We ran rev-vdW-DF2 on the band of the N-H stretch of weakly hydrogen-bonded NH bonded to two Si (one mode per cell) on amorphous Si3N4 with 4.3 F and 4.3 NH per nm² (1.2 nm² cell) (remark: one small patch, and a learned potential made the glass) and found that its average length of the bonds undergoing the stretching vibration is 1.022 Å.

We ran r2SCAN on Hf₆CoBi₂ (P6̄2m) (r2SCAN-optimized geometry) and found that its mean Fermi velocity v_F is 4.04 ×10⁵ m/s.

When Si substituting for Ru at the Σ5 (310)[001] symmetric tilt grain boundary in CsCl-type RuAl (one solute atom per 0.84 nm²) is calculated with r2SCAN (remark: not checked against measurements), the Rice-Wang change in work of separation per solute atom, solute at its most stable site on either fracture surface (negative if embrittling) is -1.49 eV, the Δ(2γ_int), solute at its most stable site on either fracture surface is -0.28 J m⁻² and the E_seg^FS (substitutional in bulk RuAl → lowest-energy site on either fracture surface, negative = bound) is -3.15 eV.

We ran HSE06 (partly with r2SCAN force constants) + T-matrix and Boltzmann transport on a copper substitutional (CuGe) in diamond-cubic germanium (-3 charge state, 1 × 10²⁰ defects per cm³, excluding phonon scattering by free carriers) (remark: the same calculation in r2SCAN missed its lab check on dopants that give free carriers; from a small supercell, whose images affect the defect strongly) and found that its average phonon-defect scattering rate at 0.5 THz is 0.070 ns⁻¹, its average phonon-defect scattering rate at 1 THz is 1.3 ns⁻¹, its average phonon-defect scattering rate at 1.5 THz is 11 ns⁻¹, its average phonon-defect scattering rate at 2 THz is 98 ns⁻¹, its average phonon-defect scattering rate at 3 THz is 57 ns⁻¹ and its average phonon-defect scattering rate at 4 THz is 14 ns⁻¹.